| Formula | System | Method | Remark | Result |
|---|---|---|---|---|
| gas-phase reaction Si(allyl)(OMe)3 → Si(OMe)3 + allyl | - | r2SCAN-D4//PBE0-D3(BJ) | not checked against measurements | bond dissociation enthalpy at 298 K 297.3 kJ/mol |
| the gas-phase reaction ZnCl(NH2) → Zn(NH2) + Cl | - | r2SCAN-D4//PBE0-D3(BJ) | - | bond dissociation enthalpy at 298 K 444.3 kJ/mol |
| gas-phase reaction TeCl → Te + Cl | - | ωB97M(2)//PBE0-D3(BJ) | spin-orbit coupling is treated only roughly | bond dissociation enthalpy at 298 K 259.3 kJ/mol |
| gas-phase reaction Zr(NMe2)3(OMe) → Zr(NMe2)2(OMe) + NMe2 | - | ωB97M(2)//PBE0-D3(BJ) | not checked against measurements | bond dissociation enthalpy at 298 K 367.7 kJ/mol |
| gas-phase reaction CI4 → CI3 + I | - | r2SCAN-D4//PBE0-D3(BJ) | - | bond dissociation enthalpy at 298 K 128.2 kJ/mol |
| gas-phase reaction RhI3 → RhI2 + I | - | CCSD(T)//PBE0-D3(BJ) | not checked against measurements; a ground state's spin is unsure; a large T1 diagnostic; the program warned about an electronic state | bond dissociation enthalpy at 298 K 196.1 kJ/mol |
| the gas-phase reaction Zn(OSiMe3)2 → Zn(OSiMe3) + OSiMe3 | - | ωB97M-V//PBE0-D3(BJ) | not checked against measurements | bond dissociation enthalpy at 298 K 428.5 kJ/mol; Gibbs energy of reaction at 298 K and 1 bar 375 kJ/mol; Gibbs energy of reaction at 500 K and 1 bar 337 kJ/mol; Gibbs energy of reaction at 700 K and 1 bar 298 kJ/mol |
| the gas-phase reaction Zn(tfac)2 → Zn(tfac) + tfac | tfac: trifluoroacetylacetonato | ωB97M-V//PBE0-D3(BJ) | not checked against measurements | bond dissociation enthalpy at 298 K 422.8 kJ/mol; Gibbs energy of reaction at 298 K and 1 bar 358 kJ/mol; Gibbs energy of reaction at 500 K and 1 bar 312 kJ/mol; Gibbs energy of reaction at 700 K and 1 bar 266 kJ/mol |
| gas-phase reaction In(allyl)Me2 → InMe2 + allyl | - | PBE0-D3(BJ) | not checked against measurements | bond dissociation enthalpy at 298 K 192.2 kJ/mol; reaction entropy at 298 K and 1 bar 158 J/(mol K) |
| the gas-phase reaction Sc(EtCp)3 → Sc(EtCp)2 + EtCp | - | ωB97M-V//PBE0-D3(BJ) | not checked against measurements | bond dissociation enthalpy at 298 K 295.2 kJ/mol; Gibbs energy of reaction at 298 K and 1 bar 231 kJ/mol; Gibbs energy of reaction at 500 K and 1 bar 186 kJ/mol; Gibbs energy of reaction at 700 K and 1 bar 141 kJ/mol |
| gas-phase reaction Al(NHMe)3 → Al(NHMe)2 + NHMe | - | ωB97M(2)//PBE0-D3(BJ) | not checked against measurements | bond dissociation enthalpy at 298 K 412.4 kJ/mol |
| the gas-phase reaction Y(SiH3)3 → Y(SiH3)2 + SiH3 | - | r2SCAN-D4//PBE0-D3(BJ) | not checked against measurements | bond dissociation enthalpy at 298 K 219.4 kJ/mol |